With PET-OMAD-S (machine-learned potential), we obtain for Si₅CGe₄ [I4̄m2] (+3.6% [110]/[001] shear strain) a strain energy Es of 4.654 meV atom⁻¹ and a shearing stress of 2.259 GPa.
Calculations on RbScTe₂ [R3̄m] (uniaxial ε_[11̄00] = +1%, ε⊥ = 0) with LDA yield a strain energy Es of 0.566 meV atom⁻¹ and an applied uniaxial stress (σ > 0 for tension) of 0.632 GPa.
With r²SCAN, we obtain for MgCd₂Te₃ [Cmc2₁] (uniaxial strain ε = -1.5% along [001]) a strain energy Es of 1.273 meV atom⁻¹ and an applied uniaxial stress (σ > 0 for tension) of -0.775 GPa.
Calculations on Cu₂HgZrSe₂Te₂ [Fmm2] ((100) in-plane biaxial strain of +2%, no out-of-plane cell relaxation) with LDA yield a strain energy Es of 8.760 meV atom⁻¹ and a mean biaxial stress (tension positive) of 2.652 GPa.